Calculations on a Si vacancy near the interface of SiO2 on Si0.75Ge0.25(001) strained to Si (3.5 Å into the Si0.75Ge0.25 from interface 1) with HISS (remark: one site in one model; a nearby site is lower; a lower state of another sort isn't counted; includes a wider rearrangement of the stack; the same calculation in HSE06 missed its lab check) yield an E(0/-1) − EV, with EV of Si0.75Ge0.25 of 0.64 eV and an E(-1/-2) − EV, with EV of Si0.75Ge0.25 of 1.14 eV.